crystal & case & theory & remark & result \\
\hline
amorphous InGaZnO4 (cooled at 3 K/ps) & O atom (bonded to 1 Ga and 3 Zn at 1.90 to 2.07 Å), defect-free, quenched sample 2 & LAK on r2SCAN geometries & such values missed their lab check; a learned potential made the glass & ¹⁷O C_Q 3.11 MHz \\
β-Si3N4(0001) with 6.0 NH2 and 6.0 NH per nm² & band of the symmetric C-H stretch of CH3 bonded to O (one mode per cell) at the reacting site after the step N-H* + Hf(MeCp)2Me(OMe) → N-Hf(MeCp)2(OMe)* + CH4, 1.5 nm² cell & PBEsol & such values missed their lab check in r2SCAN+rVV10; the product may have lower forms & harmonic frequency 2866 cm^-1 \\